First-principles data

orthorhombic sodium cerium manganese sulfide (Na₂CeMnS₄) (Imma, #74) was studied in DFT-r2SCAN, where its largest spin moment within a sphere equals 4.37 μB and its best other order less best altermagnet equals -4.4 meV per magnetic atom.

Within DFT-r2SCAN, trigonal potassium zinc palladium fluoride (K₃Zn₂PdF₉) (P3̄m1, #164) is found to have a largest spin moment within a sphere of 1.39 μB.

Within DFT-r2SCAN, tetragonal intermetallic Y₂CrPt₉ (P4/mmm, #123) is found to have a largest spin moment within a sphere of 3.19 μB.

Within DFT-r2SCAN, monoclinic yttrium scandium chromium boride (YScCr₂B₈) (P2/m, #10) is found to have a largest spin moment within a sphere of 1.56 μB.

FeHfCl6 (C2/c) was studied in r2SCAN+U+rVV10, where its largest spin moment within a sphere equals 3.61 μB.

Within r2SCAN+U, orthorhombic lithium manganese chloride (Li₅MnCl₈) (Cmmm, #65) is found to have a largest spin moment within a sphere of 3.79 μB.

triclinic V₆O₁₁F (P1, #1) was studied in r2SCAN+U, where its largest spin moment within a sphere equals 1.40 μB.

CsTi5Se8 (C2/m) was studied in DFT-r2SCAN, where its largest spin moment within a sphere equals 0.73 μB.